Computed values

compound & theory & remark & reaction threshold energy from thermochemistry at 0 K [eV] \\
\hline
gas-phase dissociative ionization e⁻ + RhCp(C2H4) → Rh(C2H4) + Cp⁺ + 2 e⁻ & CCSD(T)//ωB97X-D3(BJ) & not checked against measurements; some of this molecule's thresholds have a large triples correction & 11.93 \\
the gas-phase ion-pair formation e⁻ + SeCl(NMe2) → SeCl⁻ + NMe2⁺ (rearranged) + e⁻ & r2SCAN-D4//ωB97X-D3(BJ) & not checked against measurements & 5.84 \\